First-principles data

Q: What does rev-vdW-DF2 give for Cl* on Ni/Si-terminated NiSi(111) bearing 7.8 Ni* per nm² (A = 1.16 nm²)?
A: The minimum bond length from adsorbed-species chlorine to surface nickel is 2.23 Å.